Simulation summary

Within DFT-r2SCAN, intermetallic WPt$_{14}$Cu (space group P4/mmm) is found to have an interband imaginary permittivity ε″ at 0.5 eV of 161, an interband imaginary permittivity ε″ at 0.75 eV of 88, an interband imaginary permittivity ε″ at 1 eV of 74, an interband imaginary permittivity ε″ at 1.25 eV of 69, an interband imaginary permittivity ε″ at 1.5 eV of 53 and an interband imaginary permittivity ε″ at 2 eV of 28.